Calculated properties

PBEsol predicts that ordered Mg0.25Hg0.25Zn0.5Te [P-4m2, no. 115] has a bulk modulus of 44 GPa.